[r²SCAN] Co (Fm3̄m), Mn-F complex (substitutional Mn and off-center substitutional F on two Co sites), 108-site supercell (remark: not checked against measurements; r2SCAN overstates cobalt's moment; may include binding to the vacancy beside F; only an order of magnitude, with no vibrational entropy): log10 of the equilibrium association constant K = [XY]/([X][Y]) in dilute solution at 100 °C (pair and free-solute concentrations per host atom) = 3.2, log10 of the equilibrium association constant K = [XY]/([X][Y]) in dilute solution at 400 °C (pair and free-solute concentrations per host atom) = 2.1
[r²SCAN] Ru (P6₃/mmc), pair of substitutional copper (replacing ruthenium) and interstitial boron atoms, 96-site supercell (remark: not checked against measurements; only an order of magnitude, with no vibrational entropy): log10 of the equilibrium association constant K = [XY]/([X][Y]) in dilute solution at 100 °C (pair and free-solute concentrations per host atom) = 4.0, log10 of the equilibrium association constant K = [XY]/([X][Y]) in dilute solution at 400 °C (pair and free-solute concentrations per host atom) = 2.6
[r²SCAN] Rh (Fm3̄m), pair of substitutional copper (replacing rhodium) and interstitial oxygen atoms, 108-site supercell (remark: not checked against measurements; only an order of magnitude, with no vibrational entropy): log10 of the equilibrium association constant K = [XY]/([X][Y]) in dilute solution at 100 °C (pair and free-solute concentrations per host atom) = 5.2, log10 of the equilibrium association constant K = [XY]/([X][Y]) in dilute solution at 400 °C (pair and free-solute concentrations per host atom) = 3.2